compound, symmetry, method, heat of formation [eV/atom], observed
H6 Hf1 Ru2 Ti1, Amm2, r²SCAN, -0.35, -
Ag1 Cl8 Rb6, R-3, r2SCAN+rVV10, -1.91, -
FeCo2InC, P4/mmm, r²SCAN, 0.13, -
Li4 S1 Se1, P4/mmm, r²SCAN, -1.46, -
RbCuZrTe3, P21/m, r2SCAN+rVV10, -0.95, -
Gd1 Na9 S12 Si4, C2, r²SCAN, -1.34, -
Ag1 Al1 Au5, P4/mmm, r²SCAN, -0.17, -
Na2 Pa1 Te4 Tl1, P2/m, r2SCAN+rVV10, -0.92, -
Ta2Cr2CoNi, Amm2, r²SCAN, -0.06, -
Sc2ZrS, R3m, r²SCAN, -0.99, -
Au2 Ga3 In1, P-4m2, r²SCAN, -0.22, -
ScNbRuRh, F-43m, r²SCAN, -0.59, -
C3 Cr2 Sc2, C2/m, r²SCAN, -0.44, -
gallium trifluoride (GaF3), Pnma, r²SCAN, -2.90, "GaF3 (hexagonal, R-3c): formation enthalpy = -1163 kJ/mol"
Fe1 Mn1 Ti1 V1, F-43m, r²SCAN, -0.15, -
Au1 N1 Nb2, Cmcm, r²SCAN, -0.73, -
CrPd14Ge, P4/mmm, r²SCAN, -0.13, -
Mg2 S8 Sc3 Ti1, R-3m, r²SCAN, -1.94, -
C10H10Br2O6, Cc, r2SCAN+rVV10, -0.42, -
Al1 Ge3 La2 Zn4, P-4m2, r²SCAN, -0.52, -
YbLu2Po4, P2/m, r2SCAN+rVV10, -1.28, -
PrNi9Si2, I41/amd, r²SCAN, -0.43, -
Hf1 In2 Se3, P21/m, r2SCAN+rVV10, -0.94, -
Ni4 Rh1, I4/mmm, r²SCAN, 0.03, -
Mn1 Pt9 Ta2, P4/mmm, r²SCAN, -0.69, -
Mn9 Nb2 Ta1, R-3m, r²SCAN, 0.09, -
Hf2 Mn1 Rh1, P4/mmm, r²SCAN, -0.54, -
Sr3Cu2Ag4, C2/m, r²SCAN, -0.18, -
Co1 Cs2 F6 Rb1, Immm, r2SCAN+U, -2.75, -
Cu1 Li3 S6 U2, P-1, r²SCAN, -1.50, -
Sr4MgNb3O12, Im-3m, r²SCAN, -3.15, -
I2 Se2 Sr3, C2/m, r2SCAN+rVV10, -2.14, -